DFT results

monoclinic C4 Sc2 Zr3(312̄) surface (C2/m, No. 12), Sc termination above Zr₃C₄
functional: r2SCAN
surface energy: 1.53 J/m²

C6H8Ag2N4O6S (P-1), (1-11) surface, ending in Ag (out of AgC2HSO) over HN (out of HNO), O, CN, O (out of HNO), C2HSO (out of AgC2HSO) and 2 H
functional: r2SCAN+rVV10
surface energy: 0.37 J/m²

TiTa3N4 (Pm-3m), (211) surface, ending in half a plane of Ta2N2 over TiTaN2
functional: r2SCAN
surface energy: 2.06 J/m²

orthorhombic Ba2SiO4 (Pnma), (101) surface, ending in 2 O over Ba
functional: r2SCAN
surface energy: 0.84 J/m²

orthorhombic Mg4 Pd1 Sr1(101) surface (Pmma, No. 51), a half-occupied layer of Mg termination above Sr
functional: r2SCAN
surface energy: 0.73 J/m²

tetragonal Ag1 In2 Sb1 Te2(001) surface (I4̄m2, No. 119), a half-occupied layer of Ag termination above Te
functional: r2SCAN+rVV10
surface energy: 0.30 J/m²

tetragonal Mg1 Pd5 Te1(101) surface (P4/mmm, No. 123), a half-occupied layer of Pd termination above Pd and Pd
functional: r2SCAN
surface energy: 1.28 J/m²

EuCu (Pnma), (100) surface, ending in Eu over Cu
functional: r2SCAN
surface energy: 0.84 J/m²

ilmenite-type ZnMnO₃(101̄7) surface, O termination above ZnO and Mn
functional: r2SCAN+U
surface energy: 1.04 J/m²

Ti3O (P312), (0001) surface, ending in half a plane of O over 3 Ti
functional: r2SCAN
surface energy: 1.97 J/m²

tetragonal Ga4 Ti2 Zr1(101) surface (I4/mmm, No. 139), 2 Ga termination above Ti
functional: r2SCAN
surface energy: 1.54 J/m²

BaIrP (P213), (100) surface, ending in Ir over Ba
functional: r2SCAN
surface energy: 1.03 J/m²